YNiAl3 (Pnma) (+0.75% uniaxial strain along [010]) was studied in r2SCAN, where its average volume per atom equals 17.4 Å³/atom.
Within MS2, GaNaO2 (#166) (same cell size and shape as AgGaO2) (remark: doubtful) is found to have a m_h* (harmonic average over directions) of 1.234 m₀.